Calculated properties

compound; space group; system; method; result
BeCdSnSiP4; I-4; -; DFT-HSE06; energy of formation -0.21 eV/atom
G-phase MnAl12; -; lead-for-aluminum substitution (Pb_Al), site fraction 1/24; DFT-r2SCAN; "lattice constant a 7.502 Å; mean distance from the doped site to its 11 nearest neighbours 2.907 Å; change in volume per atom 3.392 %"